1. BeCr4B4 in #12: r2SCAN meta-GGA heat of formation -0.37 eV atom⁻¹
2. Zn4Li7NaGe4Se8S8 in #1: r2SCAN+rVV10 heat of formation -0.95 eV atom⁻¹
3. AlZr3Ti5WO20 in P-1: r2SCANh heat of formation -3.34 eV atom⁻¹
4. Cu4Ca3SrN4 in #115: HSE06 hybrid DFT calculated Eg^dir 1.20 eV, bandgap calculated with spin–orbit coupling (SOC) 1.17 eV
5. Na4SiO4 in P-421c: r2SCAN meta-GGA magnetization M 0.00 μB/atom
6. Sn3Ta7O20 in C2/c, neutral O vacancy: r2SCAN meta-GGA net moment change per monovacancy (ΔM_vac) -0.20 Bohr magnetons
7. Zr4HgSr23O32 in #65, (110) surface: r2SCAN meta-GGA surface energy γ 0.65 J/m2
8. CaNaSb in #189: the study of doping limits (r2SCAN+rVV10, against HSE06's band edges) p-type doping limit above the VBM -0.11 eV, n-type pinning energy below the CBM 0.20 eV
9. CuAs2O4 in P42/mbc, (110) surface: r2SCAN+U+rVV10 ionization potential (IP) 6.40 eV
10. Be2TeSe in I-42d: HSE06 hybrid DFT calculated Eg^dir 2.93 eV, bandgap calculated with spin–orbit coupling (SOC) 2.72 eV
11. Sc3KS5 in #62: r2SCAN+rVV10 crystallographic density Dx 2.70 g/cc, E_coh 5.34 eV atom⁻¹
12. WAcN3 in #76: HSE06 hybrid DFT magnetization M 0.00 μB/atom